First-principles data

We ran r2SCAN+rVV10 on the reaction aniline → NHPh* + H* (by N-H scission, on the surface's metal atoms) on pristine cubic TaN(100), distorted (A = 1.54 nm² per cell) (remark: a structure isn't fully relaxed; the ideal slab's distortion is peculiar to this cell) and found that its Bader partial charge on the reacting Ta atom in the transition-state structure is 2.00 e, its Bader partial charge on the reacting N atom in the transition-state structure is -1.17 e and its Bader partial charge on the reacting H atom in the transition-state structure is -0.03 e.